Within PBEsol, CGe2Si in Pmm2, No. 25 (at 9 GPa) is found to have a volume per atom of 15.5 Å3/atom.